Calculated properties

Crystal, Space group, Functional, Result
LaZnTl, "P63/mmc, no. 194", DFT (r2SCAN), density 8.62 g/cm^3; energy relative to the most stable decomposition products 45 meV per atom; atomization energy per atom 2.95 eV atom⁻¹; DOS(EF) 0.42 per eV per atom
Tl2Cu2Hf3Se8, C2/m, r2SCAN+rVV10, density 7.86 g/cm^3; energy relative to the most stable decomposition products -1 meV per atom; atomization energy per atom 4.75 eV atom⁻¹
Ti2SiB, P63/mmc, DFT (r2SCAN), density 4.02 g/cm^3; atomization energy per atom 5.59 eV atom⁻¹; DOS(EF) 0.283 per eV per atom
MnPd72Si23, "P1, no. 1", DFT (PBEsol), density 10.19 g/cm^3; energy relative to the most stable decomposition products 8 meV per atom; DOS(EF) 0.22 per eV per atom